Computed values

Calculations on one H2O molecule on free-standing graphene with a trivacancy with rev-vdW-DF2 on r²SCAN+rVV10 geometries (remark: r2SCAN+rVV10 missed its lab check on the few such cases measured; the molecule can also react with the sheet) yield a physisorption energy E_phys (negative if exothermic) of -0.162 eV.